Computed values

crystal & space group & system & functional & remark & result & experiment \\
\hline
Au & Fm-3m & (111) surface, 21.6 Å film & LDA & - & work function Φ 5.60 eV & work function = 5.26 eV (fcc, single crystal, (111) face) \\
(111) fluorite-type CoSi$_2$ surface & - & 15.5 Å slab & r2SCAN & - & density of states at the Fermi energy 0.453 states/eV per atom & - \\
monoclinic MgSn$_2$GeO$_4$ & Pm & two-dimensional structure, number of layers: 2 & r²SCAN+rVV10 & - & electron effective mass 0.46 mₑ & - \\
rhombohedral ordered Sn$_{0.5}$Ge$_{2.5}$N$_4$ & R-3m & Ga dopant on a Ge site (4-fold site), 20% Ga-doped & PBE & - & theoretical maximum gap around the Fermi energy 0.966 eV; theoretical energy gap between occupied and unoccupied states 0.000 eV & - \\
monoclinic ordered Ta$_{0.25}$Nb$_{0.75}$P & Cm & Mo dopant on a Nb site (site 1 of 3), 16.7% Mo-doped & PBEsol & - & theoretical energy gap between occupied and unoccupied states 0.000 eV & - \\
(11-20) trigonal ordered HgSe$_{0.5}$Te$_{0.5}$ surface & P3m1 & 8.8 Å slab & LDA & - & CBM depth below vacuum 4.61 eV & - \\
(001) monoclinic CoPt surface & P2/m & 12.9 Å slab & PBEsol & - & theoretical band gap 0.00 eV & bulk CoPt (phase not stated): band gap = 0 eV (metallic, no gap) \\
orthorhombic SiTeS & I2$_1$2$_1$2$_1$ & - & r²SCANh & - & theoretical band gap 1.99 eV & - \\
tetragonal Ba$_3$ZrHf$_2$O$_9$ & P4/mmm & Bi dopant on a Hf site, 1/4 substitution & PBEsol+U & doubtful & net spin magnetic moment per cell 0.239 μ_B; maximum spin magnetic moment on a single atom 0.044 μ_B & - \\
rhombohedral Bi$_2$Te$_2$Se & R-3m & two-dimensional structure, number of layers: 3 & revPBE+D3 & - & theoretical band gap 0.43 eV & bulk Bi2Te2Se (R-3m): band gap = 0.29 eV (maximum of Bi2Te3-Bi2Se3 alloy series, near this composition) \\
(0001) rhombohedral InCu$_3$O$_2$ surface & R-3m & 13.1 Å slab & PBE+U+D3(BJ) & - & CBM depth below vacuum 3.69 eV & - \\
3R-MoSe2 & R3m & sheet, 4 layers & SCAN & doubtful & ionization energy 5.29 eV & - \\